DFT results

## indium zinc oxide (amorphous, 1 In per 5 Zn), Zn atom (bonded to 4 O; 3.90 Å from the defect) at an O vacancy holding one H (charge -1; as H on metal; the missing O was bonded to 1 In and 3 Zn; nearest metals Zn at 1.6 Å, Zn at 1.9 Å, In at 2.1 Å, Zn at 2.5 Å and Zn at 3.1 Å)
r²SCAN results
remark: such values missed their lab check; a learned potential made the glass; it may ionize in a larger cell; metals trap two of the electrons, and in HSE06 such forms are almost never as stable as charge +1
⁶⁷Zn C_Q: 23.9 MHz
ηQ: 0.53

## amorphous mixed oxide of indium, gallium and zinc in the atomic proportions 1:2:1, Zn atom (bonded to 4 O; 2.84 Å from the defect) at interstitial H (charge +1; as a hydroxyl; nearest metals Zn at 2.4 Å, Ga at 2.5 Å, In at 2.7 Å, Zn at 2.8 Å and Zn at 2.9 Å)
r²SCAN results
remark: such values missed their lab check; a learned potential made the glass
⁶⁷Zn C_Q: -23.2 MHz
ηQ: 0.14

## indium zinc oxide (amorphous, 2 In per 1 Zn), Zn atom (bonded to 4 O; 3.39 Å from the defect) at an O vacancy holding one H (charge -1; as H on metal; the missing O was bonded to 4 In; nearest metals In at 1.7 Å, In at 2.4 Å, In at 2.5 Å, In at 2.5 Å and Zn at 2.8 Å)
r²SCAN results
remark: such values missed their lab check; a learned potential made the glass; it may ionize in a larger cell; metals trap two of the electrons, and in HSE06 such forms are almost never as stable as charge +1; includes a lasting rearrangement of the glass; the sign means little, as η is near 1
⁶⁷Zn C_Q: 10.3 MHz
ηQ: 0.94

## gallium zinc oxide (amorphous, 1 Ga per 1 Zn), Zn atom (bonded to 4 O; 3.03 Å from the defect) at interstitial H (charge +1; as a hydroxyl; nearest metals Ga at 2.3 Å, Ga at 2.3 Å, Zn at 2.4 Å, Ga at 2.7 Å and Zn at 3.0 Å)
r²SCAN results
remark: such values missed their lab check; a learned potential made the glass; includes a lasting rearrangement of the glass; the sign means little, as η is near 1
⁶⁷Zn C_Q: 20.2 MHz
ηQ: 0.98

## amorphous mixed oxide of indium, gallium and zinc in the atomic proportions 1:3:6, Zn atom (bonded to 4 O; 3.07 Å from the defect) at interstitial H (charge +1; as a hydroxyl; nearest metals Zn at 2.3 Å, Zn at 2.4 Å, Ga at 2.5 Å, Zn at 2.6 Å and Ga at 2.7 Å)
HSE06 on r2SCAN geometries results
remark: such values missed their lab check; a learned potential made the glass
⁶⁷Zn C_Q: -16.3 MHz

## amorphous mixed oxide of indium, gallium and zinc in the atomic proportions 1:1:4, Zn atom (bonded to 4 O at 1.94 to 2.10 Å), pristine, quenched model 5
r²SCAN results
remark: such values missed their lab check; a learned potential made the glass
⁶⁷Zn C_Q: 29.6 MHz
ηQ: 0.27

## gallium zinc oxide (amorphous, 1 Ga per 2 Zn), Zn atom (bonded to 4 O at 1.86 to 2.28 Å), pristine, quenched model 3
HSE06 on r2SCAN geometries results
remark: such values missed their lab check; a learned potential made the glass
⁶⁷Zn C_Q: 37.5 MHz

## amorphous In-Ga-Zn oxide (In:Ga:Zn = 2:1:3), Zn atom (bonded to 4 O; to 5 O without the defect; 2.28 Å from the defect) at an O vacancy (charge +2; the missing O was bonded to 2 In and 1 Zn; nearest metals Zn at 2.3 Å, In at 2.3 Å, In at 2.8 Å, In at 3.1 Å and In at 3.2 Å)
LAK on r2SCAN geometries results
remark: such values missed their lab check; a learned potential made the glass
⁶⁷Zn C_Q: 32.8 MHz

## indium zinc oxide (amorphous, 5 In per 1 Zn), Zn atom (bonded to 4 O at 1.87 to 2.20 Å), pristine, quenched model 6
r²SCAN results
remark: such values missed their lab check; a learned potential made the glass
⁶⁷Zn C_Q: 39.0 MHz
ηQ: 0.07

## amorphous Ga-Zn oxide (Ga:Zn = 1:5), Zn atom (bonded to 4 O; 3.92 Å from the defect) at interstitial H (charge -1; as a hydroxyl; nearest metals Ga at 2.4 Å, Zn at 2.4 Å, Zn at 2.8 Å, Zn at 3.0 Å and Zn at 3.1 Å)
HSE06 on r2SCAN geometries results
remark: such values missed their lab check; a learned potential made the glass; metals trap two of the electrons, and in HSE06 such forms are almost never as stable as charge +1; includes a lasting rearrangement of the glass; the sign means little, as η is near 1
⁶⁷Zn C_Q: -17.9 MHz

## indium zinc oxide (amorphous, 1 In per 3 Zn), Zn atom (bonded to 4 O; 3.31 Å from the defect) at an O vacancy with one H 3.4 Å away (charge -1; as H on metal; the missing O was bonded to 3 In and 1 Zn; the metals nearest to the vacant site are In at 1.7 Å, Zn at 2.0 Å, Zn at 2.2 Å, Zn at 2.7 Å and Zn at 3.0 Å)
LAK on r2SCAN geometries results
remark: such values missed their lab check; a learned potential made the glass; it may ionize in a larger cell; metals trap two of the electrons, and in HSE06 such forms are almost never as stable as charge +1
⁶⁷Zn C_Q: 16.4 MHz

## indium zinc oxide (amorphous, 1 In per 2 Zn), Zn atom (bonded to 4 O; 3.55 Å from the defect) at an O vacancy (charge +2; the missing O was bonded to 1 In and 3 Zn; nearest metals Zn at 2.5 Å, In at 2.8 Å, Zn at 2.9 Å, Zn at 3.0 Å and Zn at 3.1 Å)
r²SCAN results
remark: such values missed their lab check; a learned potential made the glass; the sign means little, as η is near 1
⁶⁷Zn C_Q: 17.1 MHz
ηQ: 0.96

## gallium zinc oxide (amorphous, 5 Ga per 1 Zn), Zn atom (bonded to 5 O; 3.65 Å from the defect) at an O vacancy with one H 2.1 Å away (charge -1; as H on metal; the missing O was bonded to 3 Ga; the metals nearest to the vacant site are Ga at 1.5 Å, Ga at 1.7 Å, Ga at 2.5 Å, Ga at 3.5 Å and Zn at 3.5 Å)
HSE06 on r2SCAN geometries results
remark: such values missed their lab check; a learned potential made the glass; metals trap two of the electrons; the sign means little, as η is near 1
⁶⁷Zn C_Q: -21.8 MHz

## amorphous In-Ga-Zn oxide (In:Ga:Zn = 3:1:1), Zn atom (neighbours O at 1.91, 1.93 and 1.94 Å; nearest metal Zn at 3.14 Å; 2.66 Å from the defect) at an O vacancy (charge +2; the missing O was bonded to 3 In and 1 Zn; nearest metals In at 2.2 Å, In at 2.4 Å, Zn at 2.7 Å, In at 2.7 Å and Zn at 2.9 Å)
HSE06 on r2SCAN geometries results
remark: such values missed their lab check; a learned potential made the glass
⁶⁷Zn C_Q: 49.1 MHz
ηQ: 0.24

## indium zinc oxide (amorphous, 1 In per 1 Zn), Zn atom (bonded to 4 O at 1.89 to 2.00 Å), pristine, quenched model 7
r²SCAN results
remark: such values missed their lab check; a learned potential made the glass
⁶⁷Zn C_Q: -21.8 MHz
ηQ: 0.13

## amorphous mixed oxide of indium, gallium and zinc in the atomic proportions 5:1:6, Zn atom (bonded to 4 O; 3.75 Å from the defect) at an O vacancy with one H 2.7 Å away (charge -1; as H on metal; the missing O was bonded to 1 In, 1 Ga and 1 Zn; the metals nearest to the vacant site are Ga at 1.6 Å, Zn at 1.7 Å, In at 2.3 Å, Zn at 3.2 Å and Zn at 3.7 Å)
LAK on r2SCAN geometries results
remark: such values missed their lab check; a learned potential made the glass; it may ionize in a larger cell; metals trap two of the electrons, and in HSE06 such forms are almost never as stable as charge +1
⁶⁷Zn C_Q: 16.0 MHz

## amorphous Ga-Zn oxide (Ga:Zn = 2:1), Zn atom (bonded to 4 O; 3.15 Å from the defect) at an O vacancy (charge +2; the missing O was bonded to 2 Ga and 1 Zn; nearest metals Zn at 1.7 Å, Ga at 2.2 Å, Ga at 2.6 Å, Ga at 3.1 Å and Zn at 3.1 Å)
LAK on r2SCAN geometries results
remark: such values missed their lab check; a learned potential made the glass; includes a lasting rearrangement of the glass
⁶⁷Zn C_Q: -23.0 MHz

## amorphous In-Ga-Zn oxide (In:Ga:Zn = 2:1:2), Zn atom (bonded to 4 O; 3.04 Å from the defect) at an O vacancy holding one H (charge -1; as H on metal; the missing O was bonded to 1 In, 1 Ga and 1 Zn; nearest metals Ga at 1.5 Å, Zn at 1.9 Å, In at 2.0 Å, Zn at 3.4 Å and Zn at 3.7 Å)
LAK on r2SCAN geometries results
remark: such values missed their lab check; a learned potential made the glass; it may ionize in a larger cell; metals trap two of the electrons, and in HSE06 such forms are almost never as stable as charge +1
⁶⁷Zn C_Q: 15.4 MHz

## amorphous mixed oxide of indium, gallium and zinc in the atomic proportions 1:3:2, Zn atom (bonded to 3 O; 3.34 Å from the defect) at an O vacancy (charge +2; the missing O was bonded to 2 In, 1 Ga and 1 Zn; nearest metals Zn at 2.2 Å, In at 2.3 Å, In at 2.3 Å, Ga at 2.9 Å and Ga at 3.2 Å)
LAK on r2SCAN geometries results
remark: such values missed their lab check; a learned potential made the glass
⁶⁷Zn C_Q: 46.6 MHz

## a-InGaZnO4 (cooling rate 270 K/ps), Zn atom (neighbours O at 1.91, 1.99 and 2.03 Å; H at 1.70 Å; nearest metal Zn at 2.87 Å; 1.7 Å from the defect) at an O vacancy holding one H (charge -1; as H on metal; the missing O was bonded to 1 In, 1 Ga and 2 Zn; nearest metals Ga at 1.7 Å, Zn at 1.9 Å, In at 2.1 Å, Zn at 2.2 Å and Zn at 3.4 Å)
r²SCAN results
remark: such values missed their lab check; a learned potential made the glass; metals trap two of the electrons, and in HSE06 such forms are almost never as stable as charge +1
⁶⁷Zn C_Q: 20.4 MHz
ηQ: 0.54

## amorphous mixed oxide of indium, gallium and zinc in the atomic proportions 3:2:1, Zn atom (bonded to 4 O at 1.93 to 2.06 Å), pristine, quenched model 8
HSE06 on r2SCAN geometries results
remark: such values missed their lab check; a learned potential made the glass
⁶⁷Zn C_Q: -20.8 MHz